DFT results

Crystal	System	Theory	Remark	Result
W(110) without adsorbates	one impact of a neutral 5 eV F atom, incident along the normal, aimed at a point 0.1 Å from the highest W atom, on a line that passes 0.10 Å from W at the top and 1.48 Å from W 2.1 Å below the top, slab at 0 K, depths below the host's highest atom, negative above it	r2SCAN molecular dynamics	the total energy wasn't well conserved; one trajectory, not a mean	slab kinetic energy at 41.4 fs 1.21 eV; slab kinetic energy at 86.4 fs 0.41 eV
single-layer MoS2 nanosheet	one impact of a neutral 75 eV Ar atom, incident along the normal, aimed at a point 0.1 Å from the middle of the widest gap between the top atoms, on a line that passes 1.73 Å from S at the top and 1.87 Å from S at the top, slab at 0 K, depths below the host's highest atom, negative above it	r2SCAN molecular dynamics	one trajectory, not a mean	slab kinetic energy at 22.6 fs 5.15 eV; slab kinetic energy at 31.3 fs 6.92 eV; slab kinetic energy at 40.5 fs 11.58 eV; slab kinetic energy at 53.7 fs 10.83 eV; slab kinetic energy at 62.1 fs 7.07 eV; slab kinetic energy at 102.3 fs 10.79 eV
clean Ge(100) (p(2×2), buckled dimers)	one impact of a neutral 25 eV Ar atom, incident along the normal, on a line that passes 0.78 Å from Ge 3.0 Å below the top and 1.28 Å from Ge 4.4 Å below the top, slab at 0 K, depths below the host's highest atom, negative above it	r2SCAN molecular dynamics	one trajectory, not a mean	slab kinetic energy at 204.5 fs 3.47 eV
Si(100)-(2×1) with F-saturated dimers (1 F on each dimer Si)	one impact of a neutral 15 eV Ar atom, incident along the normal, aimed at a point 0.1 Å from the highest atom, which is F, on a line that passes 0.11 Å from F 1.5 Å above the top and 0.60 Å from Si at the top, slab at 0 K, depths below the host's highest atom, negative above it	r2SCAN molecular dynamics	the total energy wasn't well conserved; one trajectory, not a mean	slab kinetic energy at 1.3 fs 0.00 eV; slab kinetic energy at 8.9 fs 0.00 eV; slab kinetic energy at 16.7 fs 0.10 eV; slab kinetic energy at 23.9 fs 2.33 eV; slab kinetic energy at 28.5 fs 5.52 eV; slab kinetic energy at 70 fs 6.34 eV